Computed values

Task: estimate the HSE06 on r2SCAN+rVV10 geometries result for a freestanding (100)-oriented monoclinic ZrO₂ (P21/c) thin film with a thickness of 6 cation layers (in-plane lattice: relaxed, reference area: as cut, surfaces: bare) (remark: this method missed its lab check; the k-mesh can miss a band edge).
Answer: ionisation energy (from the bulk band edge, mean of both faces) 8.53 eV